{"formula": "BiTeCl", "sg": "P63mc", "case": "at 300 K", "xc": "r²SCAN+rVV10", "cubic-to-harmonic force ratio in percent at classical thermal displacements": 19, "percentage share of four-phonon interactions in the scattering of heat-conducting phonons": 13, "percentage contribution of tunneling to thermal conductivity": 2}